Simulation summary

1. rutile tin dioxide (space group P4_2/mnm), chromium atom occupying a tin lattice site (CrSn), charge 0, spin 1, about D2h symmetry, nucleus: Sn with 6 O at 2.05 to 2.11 Å, 3.68 Å from the atom with the most spin, mean of 4 alike: DFT-HSE06 (remark: the isotropic part lacks core polarization) A(¹¹⁹Sn) principal value (smallest in magnitude) -27.4 MHz, ¹¹⁹Sn hyperfine A-tensor eigenvalue with the second-largest absolute value -27.5 MHz, A(¹¹⁹Sn) principal value (largest in magnitude) -33.3 MHz